Computed values

1. wurtzite GaN (P6₃mc, no. 186), Fe-Mg pair (FeGa–MgGa), charge -1, spin 5/2, about Cs symmetry, nucleus: Mg with 4 N at 2.03 to 2.05 Å, part of the defect, 3.16 Å from the atom with the most spin: DD-PBE0 on HSE06 geometries (remark: the isotropic part lacks core polarization) isotropic ²⁵Mg hyperfine coupling a -0.38 MHz, axial ²⁵Mg hyperfine coupling b (A∥ = a + 2b) -0.16 MHz
2. the reaction SiH3CH3* → CH3* + SiH3* on Si-terminated C54-TiSi2(111) precovered with 10.3 Cl per nm², 1.36 nm² cell: r2SCAN+rVV10//rev-vdW-DF2 (remark: the same calculation in rev-vdW-DF2 missed its lab check on clean surfaces' barriers; the layer has a lower arrangement that the search missed; the barrier may be too high, as the path starts above the reactants' lowest state; the surface itself rearranges; counts from the reactant's rearranged layer; the top may be too high, as its layer is in a higher form than the reactant's; may include a further rebuilding of the surface) energy of the transition state relative to the gas-phase reactant 2.72 eV
3. gaseous BH(OH)2, name: dihydroxyborane: binary-encounter-Bethe (BEB) theory on Hartree-Fock orbitals with an ωB97M-V threshold (remark: this method missed its lab check) peak total electron-impact ionization cross section 5.35 Å²
4. amorphous InGaO_x (In/Ga = 2/1), nearest metal to an H on metal at an O vacancy holding one H (charge +1): r2SCAN ΔSCF (remark: not checked against measurements; a learned potential made the glass; some sites include a lasting rearrangement of the glass) scatter (1σ) of the core-level In 3d binding-energy shift (over 10 sites where that is In) 0.24 eV
5. amorphous Ga2O3, Ga atom (bonded to 5 O at 1.84 to 2.25 Å), defect-free, quenched sample 5: LAK on r2SCAN geometries (remark: such values missed their lab check; a learned potential made the glass) quadrupole coupling C_Q of ⁷¹Ga -21.7 MHz
6. ZnSe (F-43m) with In on 6.25% of the Zn sites (1.4×10²¹ cm⁻³), periodic array of neutral dopants, at the undoped r2SCAN lattice, no spin-orbit coupling: DFT-r2SCAN (remark: not checked against measurements; its carriers are neither clearly free nor bound) mean energy of the minority-spin In s level in the conduction band (above the valence band edge) 2.62 eV, bottom of the minority-spin In s level in the conduction band (above the valence band edge) 2.44 eV, top of the minority-spin In s level in the conduction band (above the valence band edge) 2.71 eV, filling of the minority-spin In s level in the conduction band 1 %, share on In of the minority-spin In s level in the conduction band 40 %
7. amorphous GaZnO_x (Ga/Zn = 1/2), Zn atom (bonded to 4 O at 1.86 to 2.28 Å), defect-free, quenched sample 3: LAK on r2SCAN geometries (remark: such values missed their lab check; a learned potential made the glass) quadrupole coupling C_Q of ⁶⁷Zn 37.2 MHz
8. protolysis reaction RhCl(CO)₂(g) + CH₃C(O)OH(g) → Rh(CH₃C(O)O)(CO)₂(g) + HCl(g): transition-state theory with Eckart tunneling on r2SCAN-D4//ωB97X-D3(BJ) (remark: the same calculation in ωB97M-V missed its lab check on rates; overstated, as the saddle lies below the reactants) log10 of the rate constant in cm³ molecule⁻¹ s⁻¹ (100 °C, high-pressure limit) -11.0, log10 of the rate constant in cm³ molecule⁻¹ s⁻¹ (200 °C, high-pressure limit) -11.9, log10 of the rate constant in cm³ molecule⁻¹ s⁻¹ (300 °C, high-pressure limit) -12.4, log10 of the rate constant in cm³ molecule⁻¹ s⁻¹ (400 °C, high-pressure limit) -12.8
9. α-quartz SiO2(10-10) with 7.6 vicinal silanols per nm², after adsorbing 4.6 HCl per nm², removal of one surface atom as H2O(g), 1.31 nm² cell: rev-vdW-DF2//r2SCAN+rVV10 (remark: not checked against measurements; an upper bound) removal energy (at the easiest site found, with any ligands taken from the surface) 1.00 eV
10. CH₃* dissociating into CH₂* and H* on Co/Si-terminated CoSi (100) precovered with 6.8 CH₃ per square nanometre, 1.17 nm² cell: optB88-vdW//rev-vdW-DF2 (remark: not checked against measurements; the layer rearranges into a higher form than its reference, and a lower one may exist) reaction energy (each species adsorbed separately) 0.37 eV
11. C (Fd3̄m, no. 227), C self-interstitial (Cᵢ), net spin 1 μB at charge -1 and 0 μB at charge -2, in a metastable form at charge -2: DFT-HSE06 (remark: one charge would lose its carrier to a band; such barriers missed their lab check, and real ones can be far lower) Marcus capture barrier (electron capture at charge -1) 0.10 eV
12. zinc-blende BP, Au substitutional on B (AuB): DFT-HSE06 (remark: unreliable, as a larger cell changes the relaxation energy greatly) relaxation energy (hole capture at charge -1) 0.11 eV, mean phonon energy (hole capture at charge -1) 82 meV
13. α-Al2O3 (R-3c), vacancy of O next to a vacancy of O, net spin 1 μB at charge +3 and 0 μB at charge +2: HISS (remark: one charge is never the lowest (negative U); a lower electronic state was found; the pair isn't bound at some charges; such barriers missed their lab check, and real ones can be far lower) classical capture barrier from the configuration-coordinate curves (hole capture at charge +2) 0.66 eV, Marcus capture barrier (hole capture at charge +2) 0.65 eV
14. hafnium oxide HfO₂ (Pca2₁, no. 29), F-Zr pair (FO–ZrHf), charge 0, spin 1/2, on the O site with 3 Hf at a mean 2.10 Å, about C1 symmetry, nucleus: Zr with 6 O at 2.10 to 2.38 Å and 1 F at 2.21 Å, part of the defect and with the most spin: DD-PBE0 on HSE06 geometries (remark: hardly checked against measurements for such a metal; much of the isotropic part may be the PAW potential's error; the isotropic part is numerically unsure by about 3 MHz; the electron may be partly the host's own; the orbital term is left out, and may be large; the isotropic part lacks core polarization) isotropic ⁹¹Zr hyperfine coupling a 101 MHz
15. Pca21 ZrO₂ with N replacing 1.56% of the anions and Cl replacing 1.56% of the anions, stress-free, Zr32O62NCl cell, single domain, axis 1 the long one and 3 along the polarization as counted from fluorite: r2SCAN+rVV10 (remark: not checked against measurements) elastic constant C11 369 GPa, elastic constant C22 377 GPa, elastic constant C33 366 GPa, elastic constant C23 123 GPa, elastic constant C13 104 GPa, elastic constant C12 143 GPa
16. amorphous-phase CaMgSi₂O₆, reaction Si-O + HF → Si-F + H-O of one molecule with one Si-O bond, at one 1.6 Å bond picked for a low transition state, with the attacked Si bonded to 4 O, and the leaving O to 1 Si and 2 Ca at angles of 94° and 134° to the bond: r2SCAN on r2SCAN+rVV10 geometries (remark: barely checked against measurements; a learned potential made the glass; other bonds change too; probably about 0.2 eV too low, to judge by coupled cluster on molecules; the search is unsure in glasses with a metal; includes the molecule's move from another atom, where it may react more easily; the attacked bond doesn't fully break) activation barrier (from the molecule's lowest state beside the bond) 0.59 eV